Calculated properties

At the DFT (PBEsol) level, KLaHf2O6 (space group P4/mmm) (remark: without LO-TO splitting) shows a highest phonon wavenumber at q = 0 (without LO–TO splitting) of 785 1/cm.
According to PET-OMat-S (machine-learned potential), ordered AuInS$_{1.5}$Te$_{0.5}$ (space group C2, No. 5) (remark: without LO-TO splitting) has a highest phonon wavenumber at q = 0 (without LO–TO splitting) of 324 1/cm.
At the DFT (PBEsol) level, RbHSe (space group P2$_1$/m, No. 11) (remark: without LO-TO splitting) shows a highest phonon wavenumber at q = 0 (without LO–TO splitting) of 2277 1/cm.
According to r2SCAN meta-GGA, TiAu$_2$In (space group P4/mmm, No. 123) (remark: without LO-TO splitting) has a highest phonon wavenumber at q = 0 (without LO–TO splitting) of 221 1/cm.
At the MACE-MPA-0 (machine-learned potential) level, C15 CaPd2 (space group Fd-3m) (remark: without LO-TO splitting) shows a highest phonon wavenumber at q = 0 (without LO–TO splitting) of 220 1/cm.
At the EAM (force field) level, TaCo$_4$Cu (space group F$\bar{4}$3m, No. 216) (remark: without LO-TO splitting) shows a highest phonon wavenumber at q = 0 (without LO–TO splitting) of 457 1/cm.
At the HSE06 hybrid DFT level, V$_7$Ir (space group Im$\bar{3}$m, No. 229) (remark: without LO-TO splitting) shows a highest phonon wavenumber at q = 0 (without LO–TO splitting) of 314 1/cm.
According to EAM (force field), PtNi7 (space group P-6m2) (remark: without LO-TO splitting) has a highest phonon wavenumber at q = 0 (without LO–TO splitting) of 305 1/cm.